TaOI2 (space group C2/m), temperature: 300 | Boltzmann equation in PET-MAD, on a structure that the potential relaxed and DFT didn't | coherence (tunnelling) conductivity normalised to total κL at 300 K (BTE, MLIP force constants): 1 % | fractional four-phonon scattering rate Γ4/Γ_tot of heat-carrying phonons at 300 K from the Boltzmann transport equation (BTE) using an ML interatomic potential: 10 % | phonon mean-free-path at a normalised accumulated thermal conductivity of 0.5 at 300 K (Peierls–Boltzmann equation, ML interatomic potential): 31.6 nm | 300 K lattice thermal conductivity (LTC) along a from the Peierls–Boltzmann equation using a machine-learned potential: 1.22 W/m·K | b-axis lattice thermal conductivity at 300 K (machine-learned interatomic potential, phonon BTE): 18.42 W/m·K | MLIP-based BTE lattice thermal conductivity along c at 300 K: 11.76 W/m·K
ordered K2.5Na2.5GaO4 (space group Pmc2_1, No. 26), temperature: 300 | Boltzmann equation in PET-MAD, on a structure that the potential relaxed and DFT didn't | coherence (tunnelling) conductivity normalised to total κL at 300 K (BTE, MLIP force constants): 56 % | fractional four-phonon scattering rate Γ4/Γ_tot of heat-carrying phonons at 300 K from the Boltzmann transport equation (BTE) using an ML interatomic potential: 12 % | phonon mean-free-path at a normalised accumulated thermal conductivity of 0.5 at 300 K (Peierls–Boltzmann equation, ML interatomic potential): 2.8 nm
copper magnesium gold oxide (CuMgAuO4) (space group Imma, No. 74), temperature: 300 | Boltzmann equation in PET-MAD, on a structure that the potential relaxed and DFT didn't | coherence (tunnelling) conductivity normalised to total κL at 300 K (BTE, MLIP force constants): 2 % | fractional four-phonon scattering rate Γ4/Γ_tot of heat-carrying phonons at 300 K from the Boltzmann transport equation (BTE) using an ML interatomic potential: 9 % | phonon mean-free-path at a normalised accumulated thermal conductivity of 0.5 at 300 K (Peierls–Boltzmann equation, ML interatomic potential): 46.8 nm
arsenopyrite-type RuSbTe, temperature: 300 | Boltzmann equation in PET-OMat, on a structure that the potential relaxed and DFT didn't | coherence (tunnelling) conductivity normalised to total κL at 300 K (BTE, MLIP force constants): 1 % | fractional four-phonon scattering rate Γ4/Γ_tot of heat-carrying phonons at 300 K from the Boltzmann transport equation (BTE) using an ML interatomic potential: 3 % | phonon mean-free-path at a normalised accumulated thermal conductivity of 0.5 at 300 K (Peierls–Boltzmann equation, ML interatomic potential): 85.2 nm
TiPN3 (space group Amm2, No. 38), temperature: 300 | Boltzmann equation in PET-MAD, on a structure that the potential relaxed and DFT didn't | coherence (tunnelling) conductivity normalised to total κL at 300 K (BTE, MLIP force constants): 1 % | fractional four-phonon scattering rate Γ4/Γ_tot of heat-carrying phonons at 300 K from the Boltzmann transport equation (BTE) using an ML interatomic potential: 9 % | phonon mean-free-path at a normalised accumulated thermal conductivity of 0.5 at 300 K (Peierls–Boltzmann equation, ML interatomic potential): 22.9 nm
lanthanum gold oxide (LaAuO3) (space group Pnma, No. 62), temperature: 300 | Boltzmann equation in PET-MAD, on a structure that the potential relaxed and DFT didn't | coherence (tunnelling) conductivity normalised to total κL at 300 K (BTE, MLIP force constants): 4 % | fractional four-phonon scattering rate Γ4/Γ_tot of heat-carrying phonons at 300 K from the Boltzmann transport equation (BTE) using an ML interatomic potential: 5 % | phonon mean-free-path at a normalised accumulated thermal conductivity of 0.5 at 300 K (Peierls–Boltzmann equation, ML interatomic potential): 20.0 nm
BeCrO4 (space group I-4), temperature: 300 | Boltzmann equation in PET-OMat, on a structure that the potential relaxed and DFT didn't | coherence (tunnelling) conductivity normalised to total κL at 300 K (BTE, MLIP force constants): 8 % | fractional four-phonon scattering rate Γ4/Γ_tot of heat-carrying phonons at 300 K from the Boltzmann transport equation (BTE) using an ML interatomic potential: 38 % | phonon mean-free-path at a normalised accumulated thermal conductivity of 0.5 at 300 K (Peierls–Boltzmann equation, ML interatomic potential): 6.1 nm
CdSb2S4 (space group Pnma, No. 62), temperature: 300 | Boltzmann equation in PET-OMAD, on a structure that the potential relaxed and DFT didn't | coherence (tunnelling) conductivity normalised to total κL at 300 K (BTE, MLIP force constants): 27 % | fractional four-phonon scattering rate Γ4/Γ_tot of heat-carrying phonons at 300 K from the Boltzmann transport equation (BTE) using an ML interatomic potential: 11 % | phonon mean-free-path at a normalised accumulated thermal conductivity of 0.5 at 300 K (Peierls–Boltzmann equation, ML interatomic potential): 10.1 nm
Nd2Ge2O7 (space group P2_1/c, No. 14), temperature: 300 | Boltzmann equation in PET-OMat, on a structure that the potential relaxed and DFT didn't | coherence (tunnelling) conductivity normalised to total κL at 300 K (BTE, MLIP force constants): 20 % | fractional four-phonon scattering rate Γ4/Γ_tot of heat-carrying phonons at 300 K from the Boltzmann transport equation (BTE) using an ML interatomic potential: 3 % | phonon mean-free-path at a normalised accumulated thermal conductivity of 0.5 at 300 K (Peierls–Boltzmann equation, ML interatomic potential): 13.3 nm
strontium uranium oxide (SrUO4) (space group Cmmm, No. 65), temperature: 300 | Boltzmann equation in PET-OMat, on a structure that the potential relaxed and DFT didn't | coherence (tunnelling) conductivity normalised to total κL at 300 K (BTE, MLIP force constants): 2 % | fractional four-phonon scattering rate Γ4/Γ_tot of heat-carrying phonons at 300 K from the Boltzmann transport equation (BTE) using an ML interatomic potential: 7 % | phonon mean-free-path at a normalised accumulated thermal conductivity of 0.5 at 300 K (Peierls–Boltzmann equation, ML interatomic potential): 24.3 nm
lead cadmium oxide (PbCd2O4) (space group Pbam, No. 55), temperature: 300 | Boltzmann equation in PET-MAD, on a structure that the potential relaxed and DFT didn't | coherence (tunnelling) conductivity normalised to total κL at 300 K (BTE, MLIP force constants): 8 % | fractional four-phonon scattering rate Γ4/Γ_tot of heat-carrying phonons at 300 K from the Boltzmann transport equation (BTE) using an ML interatomic potential: 6 % | phonon mean-free-path at a normalised accumulated thermal conductivity of 0.5 at 300 K (Peierls–Boltzmann equation, ML interatomic potential): 23.8 nm
YRbAs4O12 (space group P-31m, No. 162), temperature: 300 | Boltzmann equation in PET-MAD, on a structure that the potential relaxed and DFT didn't | coherence (tunnelling) conductivity normalised to total κL at 300 K (BTE, MLIP force constants): 5 % | fractional four-phonon scattering rate Γ4/Γ_tot of heat-carrying phonons at 300 K from the Boltzmann transport equation (BTE) using an ML interatomic potential: 3 % | phonon mean-free-path at a normalised accumulated thermal conductivity of 0.5 at 300 K (Peierls–Boltzmann equation, ML interatomic potential): 18.2 nm
CsP2N3F2 (space group Fdd2, No. 43), temperature: 300 | Boltzmann equation in PET-MAD, on a structure that the potential relaxed and DFT didn't | coherence (tunnelling) conductivity normalised to total κL at 300 K (BTE, MLIP force constants): 13 % | fractional four-phonon scattering rate Γ4/Γ_tot of heat-carrying phonons at 300 K from the Boltzmann transport equation (BTE) using an ML interatomic potential: 10 % | phonon mean-free-path at a normalised accumulated thermal conductivity of 0.5 at 300 K (Peierls–Boltzmann equation, ML interatomic potential): 4.9 nm
LuSbO4 (space group P2/c, No. 13), temperature: 300 | Boltzmann equation in PET-MAD, on a structure that the potential relaxed and DFT didn't | coherence (tunnelling) conductivity normalised to total κL at 300 K (BTE, MLIP force constants): 3 % | fractional four-phonon scattering rate Γ4/Γ_tot of heat-carrying phonons at 300 K from the Boltzmann transport equation (BTE) using an ML interatomic potential: 4 % | phonon mean-free-path at a normalised accumulated thermal conductivity of 0.5 at 300 K (Peierls–Boltzmann equation, ML interatomic potential): 41.5 nm
platinum zirconium selenide (PtZrSe4) (space group P-3m1, No. 164), temperature: 300 | Boltzmann equation in PET-MAD, on a structure that the potential relaxed and DFT didn't | coherence (tunnelling) conductivity normalised to total κL at 300 K (BTE, MLIP force constants): 0.0 % | fractional four-phonon scattering rate Γ4/Γ_tot of heat-carrying phonons at 300 K from the Boltzmann transport equation (BTE) using an ML interatomic potential: 6 % | phonon mean-free-path at a normalised accumulated thermal conductivity of 0.5 at 300 K (Peierls–Boltzmann equation, ML interatomic potential): 80.3 nm
KGaSnO4 (space group P21/m), temperature: 300 | Boltzmann equation in PET-MAD, on a structure that the potential relaxed and DFT didn't | coherence (tunnelling) conductivity normalised to total κL at 300 K (BTE, MLIP force constants): 7 % | fractional four-phonon scattering rate Γ4/Γ_tot of heat-carrying phonons at 300 K from the Boltzmann transport equation (BTE) using an ML interatomic potential: 5 % | phonon mean-free-path at a normalised accumulated thermal conductivity of 0.5 at 300 K (Peierls–Boltzmann equation, ML interatomic potential): 16.4 nm
YSiTe3 (space group P-31m, No. 162), temperature: 300 | Boltzmann equation in PET-MAD, on a structure that the potential relaxed and DFT didn't | coherence (tunnelling) conductivity normalised to total κL at 300 K (BTE, MLIP force constants): 1 % | fractional four-phonon scattering rate Γ4/Γ_tot of heat-carrying phonons at 300 K from the Boltzmann transport equation (BTE) using an ML interatomic potential: 7 % | phonon mean-free-path at a normalised accumulated thermal conductivity of 0.5 at 300 K (Peierls–Boltzmann equation, ML interatomic potential): 77.8 nm
Tm2PS2F (space group P21/m), temperature: 300 | Boltzmann equation in PET-OMat, on a structure that the potential relaxed and DFT didn't | coherence (tunnelling) conductivity normalised to total κL at 300 K (BTE, MLIP force constants): 10 % | fractional four-phonon scattering rate Γ4/Γ_tot of heat-carrying phonons at 300 K from the Boltzmann transport equation (BTE) using an ML interatomic potential: 7 % | phonon mean-free-path at a normalised accumulated thermal conductivity of 0.5 at 300 K (Peierls–Boltzmann equation, ML interatomic potential): 18.8 nm
yttrium magnesium phosphide (Y2Mg3P4) (space group P3m1, No. 156), temperature: 300 | Boltzmann equation in PET-MAD, on a structure that the potential relaxed and DFT didn't | coherence (tunnelling) conductivity normalised to total κL at 300 K (BTE, MLIP force constants): 4 % | fractional four-phonon scattering rate Γ4/Γ_tot of heat-carrying phonons at 300 K from the Boltzmann transport equation (BTE) using an ML interatomic potential: 7 % | phonon mean-free-path at a normalised accumulated thermal conductivity of 0.5 at 300 K (Peierls–Boltzmann equation, ML interatomic potential): 40.8 nm
ZnSiN2 (space group I-42d, No. 122), temperature: 300, grain: 20 | Boltzmann equation in PET-MAD, on a structure that the potential relaxed and DFT didn't | coherence (tunnelling) conductivity normalised to total κL at 300 K (BTE, MLIP force constants): 0.0 % | fractional four-phonon scattering rate Γ4/Γ_tot of heat-carrying phonons at 300 K from the Boltzmann transport equation (BTE) using an ML interatomic potential: 4 % | phonon mean-free-path at a normalised accumulated thermal conductivity of 0.5 at 300 K (Peierls–Boltzmann equation, ML interatomic potential): 442.9 nm | mean LTC in 20 nm grains at 300 K from Boltzmann transport calculations using a machine-learned force field: 6.11 W/m·K
BaSr2TeO6 (space group P21/c), temperature: 300 | Boltzmann equation in PET-MAD, on a structure that the potential relaxed and DFT didn't | coherence (tunnelling) conductivity normalised to total κL at 300 K (BTE, MLIP force constants): 36 % | fractional four-phonon scattering rate Γ4/Γ_tot of heat-carrying phonons at 300 K from the Boltzmann transport equation (BTE) using an ML interatomic potential: 12 % | phonon mean-free-path at a normalised accumulated thermal conductivity of 0.5 at 300 K (Peierls–Boltzmann equation, ML interatomic potential): 5.3 nm
zirconium ruthenium antimonide (Zr2Ru3Sb2) (space group P-4m2, No. 115), temperature: 300 | Boltzmann equation in PET-OMAD, on a structure that the potential relaxed and DFT didn't | coherence (tunnelling) conductivity normalised to total κL at 300 K (BTE, MLIP force constants): 2 % | fractional four-phonon scattering rate Γ4/Γ_tot of heat-carrying phonons at 300 K from the Boltzmann transport equation (BTE) using an ML interatomic potential: 5 % | phonon mean-free-path at a normalised accumulated thermal conductivity of 0.5 at 300 K (Peierls–Boltzmann equation, ML interatomic potential): 19.1 nm
potassium barium arsenide (K3Ba2As3) (space group I-42m, No. 121), temperature: 300 | Boltzmann equation in PET-MAD, on a structure that the potential relaxed and DFT didn't | coherence (tunnelling) conductivity normalised to total κL at 300 K (BTE, MLIP force constants): 20 % | fractional four-phonon scattering rate Γ4/Γ_tot of heat-carrying phonons at 300 K from the Boltzmann transport equation (BTE) using an ML interatomic potential: 16 % | phonon mean-free-path at a normalised accumulated thermal conductivity of 0.5 at 300 K (Peierls–Boltzmann equation, ML interatomic potential): 13.9 nm
RaTe3 (space group P-421m), temperature: 300 | Boltzmann equation in PET-MAD, on a structure that the potential relaxed and DFT didn't | coherence (tunnelling) conductivity normalised to total κL at 300 K (BTE, MLIP force constants): 13 % | fractional four-phonon scattering rate Γ4/Γ_tot of heat-carrying phonons at 300 K from the Boltzmann transport equation (BTE) using an ML interatomic potential: 12 % | phonon mean-free-path at a normalised accumulated thermal conductivity of 0.5 at 300 K (Peierls–Boltzmann equation, ML interatomic potential): 8.4 nm
sodium cobalt gold oxide (NaCo2AuO4) (space group P-3m1, No. 164), temperature: 300 | Boltzmann equation in PET-MAD, on a structure that the potential relaxed and DFT didn't | coherence (tunnelling) conductivity normalised to total κL at 300 K (BTE, MLIP force constants): 0.0 % | fractional four-phonon scattering rate Γ4/Γ_tot of heat-carrying phonons at 300 K from the Boltzmann transport equation (BTE) using an ML interatomic potential: 5 % | phonon mean-free-path at a normalised accumulated thermal conductivity of 0.5 at 300 K (Peierls–Boltzmann equation, ML interatomic potential): 56.5 nm
silver bismuth telluride (AgBi5Te8) (space group C2/m, No. 12), temperature: 300 | Boltzmann equation in PET-OMAD, on a structure that the potential relaxed and DFT didn't | coherence (tunnelling) conductivity normalised to total κL at 300 K (BTE, MLIP force constants): 42 % | fractional four-phonon scattering rate Γ4/Γ_tot of heat-carrying phonons at 300 K from the Boltzmann transport equation (BTE) using an ML interatomic potential: 20 % | phonon mean-free-path at a normalised accumulated thermal conductivity of 0.5 at 300 K (Peierls–Boltzmann equation, ML interatomic potential): 5.4 nm
rubidium platinum arsenide (Rb2PtAs2) (space group Cmcm, No. 63), temperature: 300 | Boltzmann equation in PET-OMAD, on a structure that the potential relaxed and DFT didn't | coherence (tunnelling) conductivity normalised to total κL at 300 K (BTE, MLIP force constants): 16 % | fractional four-phonon scattering rate Γ4/Γ_tot of heat-carrying phonons at 300 K from the Boltzmann transport equation (BTE) using an ML interatomic potential: 18 % | phonon mean-free-path at a normalised accumulated thermal conductivity of 0.5 at 300 K (Peierls–Boltzmann equation, ML interatomic potential): 6.9 nm
strontium cadmium selenide (Sr5Cd2Se7) (space group C2/m, No. 12), temperature: 300 | Boltzmann equation in PET-MAD, on a structure that the potential relaxed and DFT didn't | coherence (tunnelling) conductivity normalised to total κL at 300 K (BTE, MLIP force constants): 36 % | fractional four-phonon scattering rate Γ4/Γ_tot of heat-carrying phonons at 300 K from the Boltzmann transport equation (BTE) using an ML interatomic potential: 15 % | phonon mean-free-path at a normalised accumulated thermal conductivity of 0.5 at 300 K (Peierls–Boltzmann equation, ML interatomic potential): 3.2 nm
barium cadmium phosphide (BaCd2P2) (space group P-3m1, No. 164), temperature: 300 | Boltzmann equation in PET-MAD, on a structure that the potential relaxed and DFT didn't | coherence (tunnelling) conductivity normalised to total κL at 300 K (BTE, MLIP force constants): 1 % | fractional four-phonon scattering rate Γ4/Γ_tot of heat-carrying phonons at 300 K from the Boltzmann transport equation (BTE) using an ML interatomic potential: 22 % | phonon mean-free-path at a normalised accumulated thermal conductivity of 0.5 at 300 K (Peierls–Boltzmann equation, ML interatomic potential): 39.9 nm
RbAc2CuTeSe3 (space group Cmcm), temperature: 300 | Boltzmann equation in PET-MAD, on a structure that the potential relaxed and DFT didn't | coherence (tunnelling) conductivity normalised to total κL at 300 K (BTE, MLIP force constants): 15 % | fractional four-phonon scattering rate Γ4/Γ_tot of heat-carrying phonons at 300 K from the Boltzmann transport equation (BTE) using an ML interatomic potential: 16 % | phonon mean-free-path at a normalised accumulated thermal conductivity of 0.5 at 300 K (Peierls–Boltzmann equation, ML interatomic potential): 14.8 nm
scandium vanadium oxide (ScVO4) (space group I4_1/amd, No. 141), temperature: 300 | Boltzmann equation in PET-MAD, on a structure that the potential relaxed and DFT didn't | coherence (tunnelling) conductivity normalised to total κL at 300 K (BTE, MLIP force constants): 19 % | fractional four-phonon scattering rate Γ4/Γ_tot of heat-carrying phonons at 300 K from the Boltzmann transport equation (BTE) using an ML interatomic potential: 14 % | phonon mean-free-path at a normalised accumulated thermal conductivity of 0.5 at 300 K (Peierls–Boltzmann equation, ML interatomic potential): 3.4 nm | 300 K lattice thermal conductivity (LTC) along a from the Peierls–Boltzmann equation using a machine-learned potential: 3.65 W/m·K | b-axis lattice thermal conductivity at 300 K (machine-learned interatomic potential, phonon BTE): 3.65 W/m·K | MLIP-based BTE lattice thermal conductivity along c at 300 K: 4.51 W/m·K
BePdS2 (space group P42/mmc), temperature: 300 | Boltzmann equation in PET-MAD, on a structure that the potential relaxed and DFT didn't | coherence (tunnelling) conductivity normalised to total κL at 300 K (BTE, MLIP force constants): 0.0 % | fractional four-phonon scattering rate Γ4/Γ_tot of heat-carrying phonons at 300 K from the Boltzmann transport equation (BTE) using an ML interatomic potential: 7 % | phonon mean-free-path at a normalised accumulated thermal conductivity of 0.5 at 300 K (Peierls–Boltzmann equation, ML interatomic potential): 117.9 nm